Relaxed structures from a DFT study of one Cl atom on free-standing monolayer 1H-MoS2 with two S vacancies, one in each face and as close as they can be

They can include metastable forms, forms that only their symmetry keeps from distorting, and reference structures, such as a clean host or a free molecule. Many lattices were held, and may come from another functional. Learned potentials proposed many of the starting structures, and made any amorphous part.

A sheet (1 Cl, 27 Mo and 52 S atoms, net moment 1 μB), relaxed in r2SCAN+rVV10:
80
Lattice="14.2902 8.2505 0 -14.2902 8.2505 0 0 0 17" pbc="T T F"
S -4.743 2.76 6.832
S -6.363 5.524 6.82
S -3.161 5.494 6.829
S 3.166 5.503 6.84
S 6.359 5.525 6.83
S -7.975 8.28 6.835
S -4.768 8.271 6.818
S -1.585 8.264 6.827
S 1.583 8.267 6.83
S 4.764 8.277 6.821
S 7.97 8.274 6.831
S -6.35 11.03 6.83
S -3.163 11.041 6.837
S -0.005 11.043 6.85
S 3.151 11.05 6.836
S 6.343 11.031 6.821
S -1.523 2.667 6.894
S 1.546 2.695 6.898
S 4.744 2.768 6.852
S -9.574 5.548 6.851
S 0.002 5.48 6.858
S 9.564 5.541 6.859
S -11.238 8.305 6.92
S 11.237 8.27 6.895
S -1.54 13.849 6.897
S 1.5 13.863 6.92
Mo -6.35 3.688 8.377
Mo -3.164 3.667 8.404
Mo 3.168 3.686 8.423
Mo 6.35 3.692 8.393
Mo -7.952 6.443 8.388
Mo -4.763 6.431 8.374
Mo -1.587 6.429 8.391
Mo 1.588 6.434 8.397
Mo 4.764 6.442 8.383
Mo 7.948 6.443 8.394
Mo -11.147 6.458 8.443
Mo -9.545 9.196 8.421
Mo -6.359 9.188 8.38
Mo -3.177 9.187 8.38
Mo -0.003 9.188 8.391
Mo 3.173 9.197 8.381
Mo 6.359 9.193 8.377
Mo 9.552 9.19 8.405
Mo -4.759 11.941 8.396
Mo -1.589 11.947 8.422
Mo 4.754 11.948 8.389
Mo 1.573 11.952 8.421
Mo -1.508 0.894 8.5
Mo 1.538 0.974 8.544
Mo 0.005 3.662 8.451
Mo 11.141 6.449 8.451
Mo -0.054 14.714 8.545
S -4.77 2.777 9.948
S -6.352 5.521 9.934
S -3.182 5.518 9.943
S 6.351 5.53 9.946
S -4.768 8.264 9.932
S -1.595 8.268 9.943
S 1.591 8.276 9.945
S 4.768 8.281 9.935
S 7.94 8.28 9.946
S -6.352 11.017 9.945
S 6.352 11.025 9.936
S -1.604 2.761 10.005
S 1.612 2.808 10.041
S 4.775 2.782 9.966
S -9.526 5.522 9.961
S -0.004 5.535 9.969
S 3.185 5.539 9.956
S 9.516 5.517 9.969
S -11.098 8.282 10.018
S -7.934 8.272 9.951
S 11.118 8.293 10.005
S -3.185 11.005 9.955
S -0.003 11.007 9.965
S 3.178 11.019 9.952
S -1.607 13.733 10.04
S 1.59 13.754 10.019
Cl 0.013 0.014 10.182
